Calculated properties

InFeF6 in P-1, no. 2 | r2SCAN+rVV10 | magnetic moment 0.0 Bohr magnetons per atom
TiHfMoSi6 in P2, no. 3 | optPBE-vdW | formation enthalpy -0.4 eV per atom
KRuF6 in R-3, no. 148 | DFT-LDA | max. atomic spin moment ms 2.059 μ_B
AgCuZnSiS4 in I-4 | r2SCAN meta-GGA | computed Eg 1.5 eV
BaSr2Al2MoO9 in P-3m1, no. 164 | rMS-RPBEl | energy of mixing ΔE_mix (reference states: Sr3Al2MoO9 and Ba3Al2MoO9, both in space group P-3m1) 7.546 meV atom⁻¹
V4C3 in Cmmm, no. 65 | PET-MAD-S 1.6 (machine-learned potential) | arithmetic mean of the Voigt and Reuss shear moduli 151.1 GPa | E_Hill 372.4 GPa | Voigt-Reuss-Hill Poisson ratio ν_VRH 0.233 | longitudinal wave speed cL in a polycrystal 8.660 km/s | transverse wave speed cT in a polycrystalline solid 5.112 km/s | elastic-constant Debye temperature TD 786.9 K
In5As4Sb in R3m, +0.75% uniaxial strain along [11-20] | r2SCAN meta-GGA | unit cell dimension c 53.67 Å | crystal density 5.528 g/cc | nearest-neighbor distance averaged over all atoms 2.661 Å | shortest In nearest-neighbour distance 2.636 Å | maximum first-shell In–neighbour separation r_max 2.832 Å | strain averaged over the two transverse directions -0.229 %
AgScGa in P63/mmc, no. 194 | DFT (PBEsol) | frequency of the lowest Γ-point optical mode (negative values denote imaginary frequencies) -36.24 1/cm